Computed values

Formula, Symmetry, Case, Method, Remark, Result
CuO6PoRa2, #225, "neutral vacancy on the oxygen sublattice (V_O), 40 atoms/cell", r²SCAN, doubtful: the result may have an error that comes from the set-up or the analysis, mean radial shift ⟨Δr⟩ of the defect's first neighbours (negative if inward) 0.019 Å
Mo3Nb2Ti(010) surface, #35, 4.5 Å thin film, r²SCAN, -, workfunction 4.5 eV